Formula & Space group & Case & Theory & Remark & Result \\
\hline
Hg3Zn3Se4Te2 & P3m1 & +3% isotropic strain within the (0001) plane & PET-MAD-S 1.6 (machine-learned potential) & - & energy relative to the unstrained cell 12.56 meV/atom; mean in-plane stress, positive in tension 2.340 GPa \\
C5H5Cl3Ti & P2_1/m & at p = 1 GPa & r²SCAN+D3(BJ) & - & longest distance from Ti to its first shell of neighbours 2.343 Å; change in volume -7.065 % \\
Ba2HgSe2F2 & P-4m2 & - & MS0 & - & mean electron mass 0.32 electron masses \\
Hf4CrN4 & I4/m & - & r2SCAN & - & density 12.54 g/cm³; mean distance to the nearest neighbour 2.164 Å; lattice constant a 6.953 Å; lattice constant c 4.505 Å; mean distance from the Cr site to its 4 nearest neighbours 2.168 Å \\
C4Te6 & P2_1/c & - & r²SCAN+D3(BJ) & doubtful: it includes the strain energy of another functional's geometry & energy of formation 0.81 eV per atom \\
In3IrO6 & R-3 & - & r2SCAN & doubtful: the gap is so narrow that the bands may be inverted & mean electron mass 0.37 electron masses \\
W6PtCu & P4/mmm & - & EAM (force field) & - & bulk modulus 149 GPa \\
Ti4Co2AgIn4 & P2/m & -2.4% isotropic strain within the (001) plane & r2SCAN & - & volume 17.1 Å³ per atom \\
PdPt2AgO6 & Cmmm & +0.8% isotropic strain within the (001) plane & PBEsol & - & volume 11.6 Å³ per atom \\
B4P2AsSb & P3m1 & - & HLE17 & - & onset of strong absorption (10 per μm) 3.511 eV; reflectance at 589 nm 27.13 %; refractive index at 589 nm 3.174; extinction coefficient at 589 nm 0.016; refractive index at 193 nm 2.670; extinction coefficient at 193 nm 3.578 \\
V3Pd2Pt & P4/mmm & +1.6% uniaxial strain along [110] & HSE06 & - & volume 13.8 Å³ per atom \\
Fe2CrCSn & P4/mmm & - & PBEsol & - & elastic constant C13 115.8 GPa; elastic constant C33 484.2 GPa; elastic constant C44 98.63 GPa; largest spin moment on one atom 1.071 μB; Poisson's ratio (Hill average) 0.258 \\